DFT results

At the GGA-PBE level, the point defect Sb_Cr in a sheet of CrMn2O6 (1 in every 4 substituted) shows a work function φ of 6.99 eV. According to GGA-PBE, a (001) slab of manganese aluminum germanide (≈12 Å thick, Al → In substitution at the outermost Al sites) has a work function φ of 4.54 eV. According to GGA-PBE, the (110) TiCo2Be surface (Fm-3m) (7.9 Å thin film) has a work function φ of 4.45 eV. At the GGA-PBEsol level, the (001) MoCo2B4 surface (Immm) (18.5 Å thin film) shows a work function φ of 5.12 eV. According to DFT-LDA, the (10-11) surface of α-MoB2 (P6/mmm) (6.1 Å film) has a work function φ of 5.06 eV. According to GGA-PBEsol, the (100) MnCoB2 surface (Pmn2_1) (6.0 Å thin film) has a work function φ of 5.02 eV. At the PBE+D3(BJ) level, an atomically thin sheet of PtSeTe (P3m1) (4 layers thick) (remark: doubtful) shows a work function φ of 4.17 eV. According to PBE+D3, an atomically thin sheet of CdSnS2 (R3m) (3 layers thick) (remark: doubtful) has a work function φ of 4.33 eV. According to GGA-PBEsol, the (11-20) copper chromium disulfide surface (R3m) (6.9 Å thin film) has a work function φ of 4.85 eV. According to DFT-LDA, the (11-20) surface of HfWN2 (P-6m2) (7.3 Å film) has a work function φ of 3.44 eV. At the GGA-PBEsol level, the (100) IrCu2Al3 surface (Cmmm) (4.2 Å thin film) shows a work function φ of 4.69 eV. At the GGA-PBE level, a (0001) film of GaP (about 13 Å thick) shows a work function φ of 4.39 eV.